{"compound": "MoF5", "space_group": "C2/c", "system": "neutral Ar interstitial, 36-atom cell", "method": "r2SCAN+rVV10", "largest displacement of a host atom [angstrom]": 2.517}
{"compound": "antifluorite dimagnesium carbide", "system": "(110) slab, 15.3 Å film", "method": "r²SCAN", "IP [eV]": 4.1}
{"compound": "TiMnS₄", "space_group": "No. 10", "system": "point defect As_{S} (next to 1 Mn and 2 Ti), 1 in 24", "method": "rVV10", "remark": "doubtful: it relaxed to a cell whose proportions differ from the given one's by over 8%", "density of states N(E) averaged over approximately EF ± 0.4 eV [states/eV per atom]": 0.373, "near-EF spin polarization [%]": -32.62, "cell spin magnetic moment [Bohr magnetons]": 15.16, "maximum local spin moment [Bohr magnetons]": 2.643}
{"compound": "MnRhIrSi", "space_group": "No. 216", "method": "r²SCAN", "density of states N(E) averaged over approximately EF ± 0.4 eV [states/eV per atom]": 0.260, "near-EF spin polarization [%]": 63.28, "maximum local spin moment [Bohr magnetons]": 3.867}
{"compound": "BaPbCl₄", "space_group": "No. 123", "method": "PBEsol", "lowest zone-centre optic mode frequency (negative when imaginary) [cm^-1]": 32.01}
{"compound": "Sn₂NiF₆", "system": "point defect Pt_{Ni} in a sheet, 1 in 4", "method": "HSE12", "calculated largest spacing between adjacent energy levels near the Fermi level [eV]": 4.221, "calculated E_LUMO − E_HOMO [eV]": 4.221, "maximum local spin moment [Bohr magnetons]": 1.811}
{"compound": "RbSnInCl₆", "space_group": "No. 149", "system": "(11-20) slab, 3.5 Å film", "method": "HSE06", "calculated bandgap energy [eV]": 4.0}
{"compound": "TiP₂S₆", "space_group": "No. 146", "system": "nanosheet, 2 layers", "method": "r²SCAN", "electron affinity χ [eV]": 5.0}